Simulation summary

When a free-standing (001) slab of polar orthorhombic (Pca21) ZrO2 with 6 cation layers (bulk P ∥ c, 1×2 cell, 3 × [OH⁻(ads) on the +P face, H⁺(ads) on the −P face] per 53 Å² cell) is calculated with r2SCAN+rVV10 (remark: not checked against measurements; includes the effect of the field from its faces' net charge; rough, as the bare film leaves this phase), the energy change from the bare film (per pair of charges put on the faces, taking up H2O, negative if favorable) is -1.711 eV.
When a free-standing (112) slab of tetragonal (P42/nmc) HfO2 with 8 cation layers (indexed using lattice constants 3.6 × 3.6 × 5.2 Å, double-sided O adsorption as peroxo species, +1 O per face per lateral cell of 36 Å²) is calculated with r2SCAN on r2SCAN+rVV10 geometries (remark: not checked against measurements; the bare film is only metastable), the energy change from the bare film (per O added as a peroxide, taking up O2, negative if favorable) is -0.648 eV.
We ran HSE06 on r2SCAN+rVV10 geometries on a free-standing (101) film of 6 cation layers cut from polar orthorhombic (Pca21) Hf0.5Zr0.5O2 (polar axis c, Hf and Zr in alternate planes, 1×2 cell, with 1 × (O²⁻ added on the positive face and O²⁻ taken off on the negative face) per 74 Å² cell) (remark: not checked against measurements; the bare film is only metastable) and found that its energy change from the bare film (per pair of charges put on the faces, negative if favorable) is -0.426 eV and its change in ionisation energy from the bare film (from the bulk band edge, mean of both faces) is -0.26 eV.
We ran HSE06 on r2SCAN+rVV10 geometries on a free-standing (0001) film of 2 cation layers cut from wurtzite (P63mc) AlN (2×2 cell, with 3 × (OH⁻ added on the positive face and H⁺ added on the negative face) per 33 Å² cell) (remark: not checked against measurements; it may have no barrier to the lower form; rough, as the bare film leaves this phase; only metastable) and found that its energy change from the bare film (per pair of charges put on the faces, taking up H2O, negative if favorable) is -1.701 eV.